Calculated properties

rhombohedral ScAg$_2$Zn$_9$ [R$\bar{3}$m] / r²SCAN / ρλ product along the least favorable axis: 26.8 ×10⁻¹⁶ Ω m²
Ti2Ga [P63/mmc] / r²SCAN / ρλ product along the least favorable axis: 33.8 ×10⁻¹⁶ Ω m² / spin polarization P of the electric current: -10 %